Within r2SCAN+U, rhombohedral Sc₂VMoO₆ (space group R3) is found to have an electron effective mass mn* (density of states) of 40 m_0, an effective conduction band density of states (300 K) of 6.3e+21 cm⁻³, a separation between the lowest conduction band and the next one of the same spin of 0.66 eV, an effective hole mass of 34 m_0, a hole DOS mass mdh of 22 m_0 and a valence-band effective DOS at 300 K of 2.6e+21 cm⁻³.